Computed values

compound & space group & case & theory & calculated bandgap [eV] \\
\hline
NaNO$_{3}$ & R32, rhombohedral & strained +6.75% in shear between [1$\bar{1}$00] and [0001] & DFT-PBEsol & 2.8 \\